Computed values

r²SCAN run on HfO4Sn [#18] finished: formation enthalpy = -2.88 eV atom⁻¹
LDA run on hexagonal CsMgCl3 [P63/mmc], +0.75% uniaxial strain along [0001] finished: electron effective mass = 0.34 m_0
HSE06@PBE run on CsF2Rb [#123] finished: theoretical smallest direct gap = 7.345 eV
GGA-PBE run on lanthanum lutetium oxide (LaLuO3) [#156] (remark: doubtful) finished: hole eff. mass (directional harmonic avg.) = 2.201 m_0